First-principles data

Calculations on Sn at the Σ5 (210)[001] symmetric tilt grain boundary in fcc Rh (one solute atom per 0.81 nm²) with r2SCAN (remark: this method missed its lab check) yield an E_seg,min (from a bulk Rh substitutional site, negative if bound) of -0.60 eV.